[r²SCAN with semicore states] non-crystalline InGaZnO4 formed by cooling at 3 kelvin per picosecond, O atom (bonded to 1 In, 1 Ga and 1 Zn at 1.85 to 2.08 Å), pristine structure from quench run 7 (remark: such values missed their lab check; a learned potential made the glass): C_Q(¹⁷O) = 3.73 MHz
[ωB97M-V//ωB97X-D3(BJ)] reaction OsOCl⁺(g) → OsCl(g) + O⁺(g) (remark: not checked against measurements; a ground state's spin is unsure): energy of dissociation at 0 K = 10.21 eV
[RPBE//r²SCAN+rVV10] monolayer MoS2, after adsorbing 2.9 H per nm², 1.40 nm² cell: vacuum level shift relative to the unmodified surface, referenced to the electrostatic potential deep in the slab = -0.12 eV
[r²SCAN+rVV10 with HSE06 band edges] In3AlAs4 (indium aluminum arsenide) [No. 215], Zr on the In site, alloy with an ordered atomic arrangement (remark: this method missed its lab check): most positive thermodynamically stable charge state = 1 e, lowest stable charge state = 0.00 e
[r2SCAN] titanium disilicide [No. 70], C54 phase, b < a < c, uniaxial tension along [110], all other stress components relaxed: tensile stress (true) at 14% extension = 22.9 GPa, tensile stress (true) at 14.6% extension = 23.0 GPa, tensile stress (true) at 15% extension = 22.8 GPa, tensile stress (true) at 15.3% extension = 22.8 GPa, tensile stress (true) at 15.6% extension = 22.0 GPa, tensile stress (true) at 16.2% extension = 21.2 GPa
[HSE06 ΔSCF on r²SCAN+rVV10 geometries] monoclinic HfO2(001) hydroxylated to 7.6 bridged OH groups/nm², N atom (in C6H16HfN2; bonded to 2 C and Hf) of the adsorbed product of the step O-H* + O-Hf(NEtMe)3* → (O)2Hf(NEtMe)2* + HNEtMe (earlier: Hf(NEtMe)4 binds at O-H and loses NEtMe as HNEtMe), at a coverage of 0.95/nm² (remark: not checked against measurements; the product may have lower forms): N 1s binding energy shift vs. N bound to 2 C and Hf in gaseous TEMAH = -0.07 eV
[r2SCAN] β-silicon nitride, Zn on the Si site, energetically preferred configuration in each charge state (remark: not checked against measurements): (2-/-) double acceptor level above the valence band = 1.01 eV, pressure coefficient of the energy separation from the VBM up to the (-1/-2) level = 3 meV/GPa, pressure dependence of the (-1/-2) level depth below EC, d(EC − ET)/dP = 11 meV/GPa
[HSE06 on r²SCAN+rVV10 geometries] anatase TiO2 supercell of 8 formula units with 2 In and 1 Mo substituting for Ti, relaxed to zero stress, lowest-energy configuration sampled, SG P1 (remark: not checked against measurements): calculated electronic band gap = 3.73 eV
[ωB97M-V/SMD//B3LYP-D4] fourth transition state in the aqueous cleavage of the Si-N bond of SiF3-NHSiH3 (a cluster model of silicon nitride) by HF2⁻, 3 further explicit waters, etchant at 1 mol/L, associative path; at this point: Si-N breaks and H transfer: Si–N(leaving group) Wiberg bond index = 0.04, IAO partial charge of the central Si = 2.04 e, IAO charge on the leaving N = -1.02 e
[a mean-field microkinetic model on r²SCAN+rVV10//rev-vdW-DF2 (worse than guessing on published processes)] Nb(N(CH3)2)5/purge/SiH3CH3/purge thermal ALD process for NbSi2 on NbSi2(10-12) (Si termination), doses: 10 Pa for 2 s then 100 Pa for 10 s, with 5 s purges (remark: this model missed its lab check; growth from the precursor alone may be false; the model has no sink for the precursor's carbon, so any that stays limits growth; saturation is unsure, as dense layers rebuild the surface; no growth of NbSi2, with solid C favoured; that may be false, as this functional puts deposition too far uphill): net growth per cycle (GPC) of Nb at 200 °C = 0.00 atoms/nm², net growth per cycle (GPC) of Si at 200 °C = 0.00 atoms/nm²
[PBEsol] single Mo atom adsorbed on clean RuAl(110), no chemical reaction with the support (remark: the same calculation in r2SCAN+rVV10 missed its lab check): −E_ads, relative to the free atom (positive for stable adsorption) = 5.69 eV
[transition-state theory on optB88-vdW//r²SCAN+rVV10] clean Ru(0001) surface, tetrakis(dimethylamido)hafnium adsorbed on a full inhibitor layer of hexanethiol (bound by HexSH → C6H13S* + ½ H2; 5.7 per nm²), less one molecule per cell,, cell footprint 1.57 nm², gas pressure set to 10 Pa (remark: not checked against measurements; with estimated vibrations): base-10 logarithm of the equilibrium fractional coverage of the intact adsorbate at 250 °C, without reactions = -6.8
[r²SCAN on rescaled PBEsol geometries] cobalt aluminide [No. 221], free-standing 0.66 nm diameter [110] nanowire, 12 atoms per unit cell, composition Al6Co6, T = 300 K, transport along the wire axis (remark: not checked against measurements): ballistic conductance Gb = 2.35 G₀, G_ballistic/A = 0.539 ×10¹⁵ S/m², ballistic conductance per unit area relative to bulk = 1.42, electrical conductivity normalized to the bulk value for the same constant relaxation time = 1.25, majority-spin fraction of the ballistic conductance = 82 %
[PBEsol ΔSCF on r²SCAN+rVV10 geometries] bare TiN(100), O atom (bonded to C; 5.3 Å above the adsorbate-free surface's top heavy atom) of intact adsorbed Mo(CO)6, coverage 0.86 per nm² (remark: its lab check passed, but had no case like this; a charge-transfer final state, so the main line may lie higher): O 1s BE (vs. EF, one-point calibration to experiment) = 533.59 eV
[r²SCAN with HSE06 band edges] B-tantalum pentoxide, Hf on the Ta site, chemical potentials referenced to the elemental phases (remark: not checked against measurements): defect formation enthalpy with the Fermi energy at midgap = -0.51 eV, lowest-formation-energy charge state at midgap = -1 e
[rev-vdW-DF2] adsorbed BF3 on Rh(111) (remark: this method missed its lab check): ΔE_ads (negative for stable adsorption) = -0.21 eV, reaction energy to form it from the gases HF, BH3 and H2 = -4.36 eV
[PBEsol on HSE06 geometries] alpha-quartz silica, complex of B on the Si site and N on the O site, +1 charge state, S = 1/2, symmetry close to C1: total net spin on boron atoms = 0.00 electrons, total net spin on nitrogen atoms = 0.60 electrons, total net spin on oxygen atoms = 0.39 electrons, total net spin on silicon atoms = 0.01 electrons
[RPBE on r²SCAN geometries] diniobium nitride [No. 162], neutral Nb-site vacancy, chemical-potential range limited by precipitation of the pure elements or by vacancies forming spontaneously, without other compounds as competing phases (remark: not checked against measurements): defect formation energy (Nb-rich) = 2.66 eV, defect formation energy (N-rich) = 1.44 eV
[r²SCAN-D4//ωB97X-D3(BJ)] the gas-phase dissociative ionization e⁻ + C3H6 → CH3CHCH⁺ (rearranged) + H + 2 e⁻, parent molecule: propene: thermochemical onset at 0 K = 11.84 eV
[r²SCAN-D4/SMD//B3LYP-D4] HF2⁻-induced Ge–Ge cleavage of Ge(GeH3)(OH)2-GeH3 in water (cluster model for Ge), associative pathway, 3 additional explicit waters, etchant concentration 1 mol/L (remark: this method missed its lab check; the change with temperature is unreliable; a lower path may exist; ωB97M-V's barriers for Ge and SiGe are far above those from measured etch rates): log₁₀(k_TST/s⁻¹) per bond (80 °C, [etchant] = 1 M) = -7.1
[ωB97X-D3(BJ)] reactant complex of the gas-phase ligand exchange Ru(EtCp)(dmpd) + Al(CH3)3 → Ru(EtCp)(CH3) + Al(dmpd)(CH3)2, singlet; dmpd: 2,4-dimethylpentadienyl: Al-C internuclear distance for the bond formed in going from reactants to products = 2.82 Å, Mayer bond order of the Al–C bond formed in the reaction = 0.19
[RPBE-D3//r²SCAN+rVV10] XeF2/Ge(100)-(2×1)-H (one H bonded to each dimer atom), molecularly adsorbed at 0.78 per nm² (remark: not checked against measurements; at best metastable, as a reacted form is lower in r2SCAN+rVV10): binding energy to the surface (negative if bound) = -0.14 eV
[transition-state theory on r²SCAN+rVV10] bare Mo(110), reaction Me* → CH2* + H* (ligand's decomposition on a metal; following CH4 → Me* + H), 1.12 nm² cell: log10 of the rate constant in s⁻¹ at 100 °C = 5.7, log10 of the rate constant in s⁻¹ at 200 °C = 7.3, log10 of the rate constant in s⁻¹ at 300 °C = 8.3, log10 of the rate constant in s⁻¹ at 400 °C = 9.1
[B2GP-PLYP-D3(BJ)//ωB97X-D3(BJ)] the gas-phase dissociative ionization e⁻ + CHFBr → CFBr + H⁺ + 2 e⁻ (remark: not checked against measurements): thermochemical onset at 0 K = 16.88 eV